DFT results

Formula  Symmetry  System  Method  Remark  Energy of substitution [eV]
cubic perovskite strontium metasilicate  -  Bi dopant on a Si site, 1-in-8 replacement  MACE-MPA-0 (machine-learned potential)  -  4.69
Hf2InTe4  P2/m  Nb substituting for Hf (site 1 of 2), 1 in 8  r2SCAN+SOC  doubtful: it includes the strain energy of another functional's geometry  1.38
HP-clinoenstatite magnesium metasilicate  -  C dopant on an O site (4-fold site), 1-in-24 replacement  DFT-r2SCAN  -  9.10
stannite-type Cu2ZnSiTe4  -  Pt dopant on a Zn site, 1-in-4 replacement  PET-OMat-S (machine-learned potential)  -  0.93
MgHg2Te3  Cc  Br dopant on a Te site (site 1 of 3), 1-in-18 replacement  DFT-r2SCAN  doubtful  -0.04
antifluorite Mg2Ge  Fm-3m  Cl substituting for Ge, 1 in 16  DFT-HSE06  -  0.58
Cd7S5Se2  I-4m2  Sb dopant on a Se site, 1-in-4 replacement  PET-OMat-S (machine-learned potential)  -  2.10
Ge2BiSb3Te8  Cm  Hg substituting for Sb (site 2 of 3), 1 in 9  N12  doubtful: it includes the strain energy of another functional's geometry  0.37
K4Ta3BiO12  Im-3m  Nb dopant on a Ta site, 1-in-6 replacement  DFT-r2SCAN  doubtful  0.76
H-phase Ti2AlN  -  Pb dopant on a Ti site, 1-in-16 replacement  DFT-PBEsol  -  5.07
Al3B2As5  Cm  P dopant on an As site (next to 2 Al and 2 B), 1-in-25 replacement  DFT-r2SCAN  -  -0.21
L12 NbRu3  Pm-3m  Ir substituting for Ru, 1 in 24  DFT-r2SCAN  -  -0.81
Ga6N3P2As  C222  S dopant on a P site, 1-in-4 replacement  DFT-r2SCAN  -  0.28
Ge3Se2Te  P2_1/m  As dopant on a Te site, 1-in-8 replacement  PET-OMat-S (machine-learned potential)  -  0.48
In2SeS  P3m1  Br substituting for Se (site 2 of 3), 1 in 9  rVV10  -  0.38
Sc4Ir3  R-3m  La dopant on a Sc site (7-fold site), 1-in-16 replacement  DFT-r2SCAN  -  1.24
MgB4 (magnesium tetraboride)  Pnma  Li dopant on a B site (5-fold site), 1-in-32 replacement  OFR2  -  3.61
zircon gadolinium orthovanadate  -  Lu dopant on a Gd site, 1-in-6 replacement  DFT-PBEsol  -  0.23
Ag6Al  C2/m  Pt dopant on an Ag site (next to 11 Ag and 1 Al), 1-in-24 replacement  r2SCAN+SOC  -  -0.37
Ac2FeN3  Immm  P dopant on a N site (next to 2 Fe), 1-in-18 replacement  DFT-r2SCAN  doubtful  1.46
NbRhNi4  F-43m  Co dopant on a Rh site, 1-in-4 replacement  DFT-r2SCAN  doubtful: two programs disagree under PBEsol  0.27
Mg2TiO4 (dimagnesium titanate)  Pbam  vanadium dopant on a Ti site, 1-in-4 replacement  DFT-HSE06  doubtful: it includes the strain energy of another functional's geometry  1.88
AlN  R3m  P substituting for N (site 2 of 5), 1 in 35  SCAN  doubtful: it includes the strain energy of another functional's geometry  4.52
RhNiP  P31m  Se dopant on a P site (3-fold site), 1-in-9 replacement  DFT-HSE06  doubtful: it includes the strain energy of another functional's geometry  1.57